{"formula": "BaMnSb2", "sg": "I4/mmm", "case": "+0.75% uniaxial strain along [110]", "xc": "PBEsol", "net magnetic moment [μB/atom]": 0.0}
{"formula": "Nb4IrCu3", "sg": "P4/mmm", "case": "at the lattice parameters of Zr4IrCu3", "xc": "PBEsol", "density of states within about 0.2 eV of the Fermi level [states/eV per atom]": 1.138}
{"formula": "SrAl2ZrO6", "sg": "R32", "xc": "HSE06@PBE", "calculated smallest direct gap [eV]": 5.545}
{"formula": "Hf3S4Se2", "sg": "Cm", "xc": "PBE", "hole mass (harmonic mean over directions) [m_e]": 0.310}
{"formula": "ordered WSe0.5Te1.5", "sg": "Imm2", "xc": "PBE", "remark": "doubtful: it includes the strain energy of another functional's geometry", "formation energy [eV/atom]": -0.1}
{"formula": "ordered InSe0.5S0.5", "sg": "Pmn21", "xc": "SevenNet-0 (machine-learned potential)", "lowest optical phonon at the zone centre (negative if imaginary) [cm⁻¹]": 19.25}
{"formula": "ordered Zn0.25Cd0.75Se", "sg": "P-43m", "xc": "PBE0@PBE", "calculated band gap [eV]": 2.3}
{"formula": "Cr4GaS8", "sg": "F-43m", "xc": "PBE", "volume [Å³/atom]": 19}
{"formula": "Ba3V2O7", "sg": "I4/mmm", "case": "at the lattice parameters of Ba3Zr2O7", "xc": "PBE", "mean distance to the nearest neighbour [Å]": 2.174, "mean distance from the V site to its 6 nearest neighbours [Å]": 2.042}
{"formula": "Zn4S2SeTe", "sg": "P3m1", "xc": "Stillinger-Weber (force field)", "volume [Å³/atom]": 23}
{"formula": "BaSrZr2O6", "sg": "Amm2", "case": "uniaxial [001] strain of +2.4%, laterally clamped", "xc": "LDA", "mean electron effective mass [m_e]": 0.53}
{"formula": "As5P3O12", "sg": "P1", "xc": "LDA", "formation energy [eV/atom]": -1.4}